First-principles data

[r2SCAN+rVV10] clean Mo(110), band of the C-H stretch of CH bonded to two C and two Mo (the higher in wavenumber of 2 such; one mode per cell) at the reacting site after the step aniline → NHPh* + H* (aniline dissociates at a bond to H), 1.1 nm² surface cell (remark: such values missed their lab check in r2SCAN+rVV10; the product may have lower forms): ω_harm = 3127 1/cm, anharmonic wavenumber ν̃_anh (Morse approximation) = 2996 1/cm, ω_harm (D in place of H) = 2305 1/cm
[r2SCAN+rVV10] lone Ag adatom on stepped Ir(111) at the B step (triangular microfacet) (remark: this method missed its lab check on barriers; the program warned about an electronic state): upper-terrace diffusion barrier (hopping) = 0.111 eV, hopping activation energy along the base of the step = 0.413 eV, step-edge crossing barrier for a downward hop, referenced to the adatom at the upper edge = 0.366 eV, ES barrier for descent by hopping, E_saddle(step) − E_saddle(terrace) = 0.258 eV
[HSE06+D3(BJ)//r2SCAN+rVV10] 6-atom tungsten nucleus on the clean monoclinic ZrO2(-111) surface, lowest-energy isomer identified, without surface reaction (remark: the same calculation in r2SCAN+rVV10 missed its lab check; rests on an intact structure that is metastable against reacting with the surface): average adatom–adatom binding energy per atom of the cluster, isolated-adatom reference (positive = attractive) = 2.91 eV, average binding energy per atom of the supported cluster, free-atom reference (positive = bound) = 5.35 eV, energy required to break up into separate 4- and 2-atom clusters on the surface = 4.19 eV
[ωB97X-D3(BJ)] the gas-phase protolysis Mo(NH2)2Cl3 + NH3 → Mo(NH2)3Cl2 + HCl: distance between the newly bonded Mo and N atoms in the first product = 1.92 Å, BO_Mayer(Mo–N) of the new bond in product 1 = 1.20, Hirshfeld partial charge on the Mo atom of the first product = 0.75 e, length of the new hydrogen–chlorine bond in the second reaction product = 1.28 Å, H–Cl Mayer bond order in the second product (new bond) = 0.99
[HSE06 on r2SCAN+rVV10 geometries] zinc blende Zn0.67Mg0.33O with Ga on 4.17% of the cation sites and compensating vacancies on 2.08% of the cation sites, stress-free, one quasi-random Zn29Mg16Ga2O48 cell (remark: not checked against measurements): relative energy with respect to the wurtzite phase = 40.1 meV per formula unit
[RPBE//rev-vdW-DF2] dissociation of adsorbed AlH2F into AlHF* and H* on Al-terminated NiAl(100) (remark: this method puts whole depositions too far uphill): ΔE of reaction with adsorbates at infinite separation = -0.17 eV
[r2SCAN meta-GGA] SiC (No. 186), Al_i at the C-terminated core of the 90° Shockley partial of a basal-plane dislocation, 4H polytype, Burgers vector 1/3⟨1-100⟩, line along ⟨11-20⟩, glide plane (0001), core structure: glide set, with the double-period reconstruction, one defect per 12.3 Å of line (remark: this method missed its lab check in Si): defect–dislocation binding energy at E_F = E_V + 0.48 eV, positive for attraction = 2.14 eV, defect–dislocation binding energy at E_F = E_V + 2.4 eV, positive for attraction = 6.99 eV
[DLPNO-CCSD(T)/CBS//B3LYP-D4 plus ωB97M-V/SMD solvation with no outer waters] aqueous [AsO2(C2H3O2)(OH)]⁻ + C2H4O2 ⇌ [AsO(C2H3O2)2(OH)2]⁻, ligand, in any protonation state: acetate (remark: not checked against measurements, and ωB97M-V/SMD's mean absolute error on binding constants is 9.3 log units): log K at 25 °C = -6.6
[HSE06 ΔSCF] amorphous Al2O3 on amorphous InGa3Zn2O8, added W atom (bonded to 5 O at 1.75 to 1.96 Å; 2.2 Å into the amorphous InGa3Zn2O8 from the interface) at W on Ga's site with added H (charge +4; 2.5 Å into the amorphous InGa3Zn2O8 from the interface) in a stack (remark: atoms' shifts narrowly missed their lab check; one small model of the interface; includes a wider rearrangement of the stack; an unsure alignment; a lower structure may be missing): W 4f7/2 core-electron binding energy (CEBE) relative to E_v of amorphous InGa3Zn2O8, after one-point calibration to experiment = 33.94 eV
[r2SCAN on r2SCAN+rVV10 geometries] AlN(0001) with 75% F coverage relative to the top-layer Al sites, surface F atom (bonded to Al; 0.1 Å below the adsorbate-free surface's top heavy atom; one of 5 alike) beside intact adsorbed HNMe2, adsorbate coverage of 1.00 per nm² (remark: the slab has an unscreened polarization field; a bond of the surface opens): ground-state QTAIM charge of F = -0.85 e, Bader charge of F with the core hole (hole charge included) = -0.02 e, spread of the F 1s initial-state shifts across like atoms (highest minus lowest) = 0.61 eV
[RPBE on r2SCAN geometries] ZrB2 (zirconium boride) (No. 191), Pt in an interstitial position (Pt_i) (remark: not checked against measurements; may not be converged with the cell's size; it pushes an atom of B off its site): Pt defect formation energy (reference: elemental bulk Pt) = 7.02 eV
[HSE06 hybrid DFT] C (Fd-3m), Zr on C's site, charge +1, spin 1/2, about Cs symmetry, nucleus: C with 4 C at 1.49 to 1.58 Å and 1 Zr at 2.54 Å, 1.49 Å from the atom with the most spin, mean of 2 alike: carbon-13 contact hyperfine coupling = -6.23 MHz, ¹³C anisotropic hyperfine parameter b (A∥ = a + 2b) = 3.04 MHz, atomic spin population (Voronoi partitioning) = 0.015 electrons, s-projected spin magnetization within the atom's PAW sphere = -0.001 electrons, net p-electron spin within the atom's projector augmented-wave sphere = 0.006 electrons
[RPBE//r2SCAN+rVV10] fivefold-coordinated site on the α-AlF3 (01-12) surface, ligand transfer F* + HCl → Cl* + HF, which hands Cl to a top Al atom (originally bonded to 5 F), 1.92 nm² supercell (remark: not checked against measurements): binding energy of the reactant on the surface before reaction (negative if bound) = -0.37 eV
[HSE06 hybrid DFT] V_O in amorphous In-Ga-Zn-O (In:Ga:Zn = 2:1:3 at. ratio) (remark: a learned potential made the glass; not checked against measurements): standard deviation among sites of the lowest single-hop migration barrier of the vacancy, charge state +2 = 0.34 eV
[r2SCAN meta-GGA] Cu (No. 225), Mn_Cu–Ru_Cu defect pair, 108-site supercell, r = 4.39 Å, lattice-site spacing 4.37 Å, 2 shared neighbours of the host, ↑↑ moments: relaxation volume difference ΔΩ_rel (pair minus sum of isolated defects) = -0.1 Å^3, largest displacement among the host lattice atoms = 0.04 Å, Bader charge on Mn = 0.72 e, minimum Mn-Cu distance = 2.55 Å, off-center displacement of Mn = 0.01 Å, Bader charge on Ru = -0.26 e
[r2SCAN ΔSCF] hexagonal La2O3 (No. 164), Al substituting for La paired with F substituting for O (Al_La–F_O), charge +1, on the O site with 6 La at 2.73 Å, atom: Al with 4 O at 1.80 to 1.81 Å, part of the defect (remark: such values missed their lab check, which had only other elements): ΔE_B(Al 2p) relative to Al_La (q = 0) = 0.08 eV, initial-state contribution to the Al 2p core-level shift relative to substitutional Al on the La site in charge state 0 = 0.08 eV, Al 2p XPS shift due to final-state effects (referenced to aluminum substituting for lanthanum in the 0 charge state) = 0.00 eV
[r2SCAN-D4/SMD//B3LYP-D4] the aqueous cleavage of the In-P bond of In(OH)2(H2O)-PH2 (a cluster model of InP) by H2SO4, 3 further explicit waters, etchant at 1 mol/L, its parts already together, a path on which the metal first binds the new group (remark: this method missed its lab check; the change with temperature is unreliable; the metal has fewer neighbors than in many solids, so may react far more easily than its film; the metal may hold too few waters; ωB97M-V's barriers on metals are below measured ones): log10 of the per-bond transition state theory rate in s⁻¹ at 80 °C with 1 M preformed etchant complex = 1.5, log10 of the per-bond transition state theory rate in s⁻¹ at 160 °C with 1 M preformed etchant complex = 3.4
[HSE06 on r2SCAN geometries] amorphous Ga2O3, Ga atom (bonded to 4 O; 3.87 Å from the defect) at an O vacancy holding one H (charge -1; as H on metal; the missing O was bonded to 3 Ga; nearest metals Ga at 1.7 Å, Ga at 1.7 Å, Ga at 2.0 Å, Ga at 3.3 Å and Ga at 3.3 Å) (remark: such values missed their lab check; a learned potential made the glass; metals trap two of the electrons; the sign means little, as η is near 1): NQCC C_Q for Ga-71 = -21.6 MHz
[r2SCAN+rVV10] α-cristobalite SiO2(101) surface with 4.9 single silanol groups per nm², band of the antisymmetric Mo-Cl stretch of Cl bonded to Mo (one mode per cell) at the reacting site before the step O-MoCl4* + SiH4 → O-MoHCl3* + SiH3Cl (earlier: MoCl5 binds at O-H and loses Cl as HCl), 1.6 nm² surface cell (remark: not checked against measurements): infrared intensity per cell for polarization perpendicular to the surface = 0.4 km/mol
[transition-state theory on r2SCAN+rVV10] amorphous Ta3N5, reaction Ta-N + NH3 → Ta-NH2 + H-N of one molecule with one Ta-N bond, at one 1.97 Å bond picked for a low transition state, with the attacked Ta bonded to 5 N, and the leaving N to 3 Ta at angles of 100° and 135° to the bond (remark: not checked against measurements; a learned potential made the glass; other bonds change too; the search is unsure in glasses with a metal; includes the molecule's move from another atom, where it may react more easily; the attacked bond doesn't fully break; no tunnelling or back reaction): log10 of the rate constant in s⁻¹ from the pre-reaction complex at 400 °C = 9.9, log10 of the rate constant in s⁻¹ from the pre-reaction complex at 900 °C = 11.2
[r2SCAN meta-GGA] amorphous In-Ga-Zn oxide (In:Ga:Zn = 5:1:3), O atom (bonded to 1 In, 1 Ga and 1 Zn; 3.99 Å from the defect) at interstitial H (charge +1; as a hydroxyl; nearest metals Zn at 2.3 Å, Zn at 2.4 Å, Zn at 2.6 Å, In at 2.8 Å and Zn at 3.0 Å) (remark: such values missed their lab check; a learned potential made the glass): C_Q(¹⁷O) = 5.77 MHz, EFG asymmetry parameter η = 0.12
[r2SCAN meta-GGA] low-density amorphous InGaZnO4 (5.53 g/cm³), O vacancy holding two H (charge 0) (remark: not checked against measurements; a learned potential made the glass; with the core hole its sign may differ; some sites aren't minima in HSE06; some sites include a lasting rearrangement of the glass): site-averaged initial-state chemical shift of the O 1s binding energy (mean for neighbouring O atoms up to 4 Å from the defect, relative to their own defect-free values, 8 defect sites) = -0.05 eV, O 1s core-level shift ΔE_B in the initial-state approximation, averaged over all O within 4 Å of the defect and referenced to those atoms without the defect (lowest value among 8 sites) = -0.10 eV, initial-state O 1s binding energy shift (averaged over O atoms within 4 Å of the defect, relative to the same atoms in the defect-free structure, maximum of 8 sites) = 0.06 eV, initial-state O 1s ΔBE scatter (1σ) among 8 sites, each averaged over O within 4 Å of the defect, relative to the same atoms without the defect = 0.05 eV
[ωB97M-V/C-PCM//B3LYP-D4] H3PO4-promoted Si–O bond cleavage by water in the aluminum silicate cluster SiF3-OAl(OH)2(H2O) in aqueous solution, associative pathway, 3 additional explicit waters, etchant concentration 1 mol/L (remark: this method missed its lab check; includes the metal's uptake of water; the metal may hold too few waters; forms with a further bridge, which can be much lower, were left out): G(TS4) − G(separated reactants) for Si-O cleavage at 25 °C = 24.8 kJ mol⁻¹, product-complex free energy at 25 °C, referenced to the free reactants = -35.3 kJ mol⁻¹
[r2SCAN ΔSCF on r2SCAN+rVV10 geometries] monoclinic HfO2(001) after amination, with bridge-bonded NH2 at 3.8 nm⁻² and bridge-bonded OH at 3.8 nm⁻², surface N atom (bonded to H and 2 Hf, and to Mo of the adsorbate; 0.1 Å above the adsorbate-free surface's top heavy atom) beside the adsorbed product of the step N-H* + MoO2Cl2 → N-MoO2Cl* + HCl, adsorbate coverage of 0.95 per nm² (remark: its lab check passed, but had no case like this; the surface is metastable, as it has a lower form; the product may have lower forms): N 1s binding energy (referenced to the vacuum level of the adsorbate-free surface, calibrated to one measured line) = 401.62 eV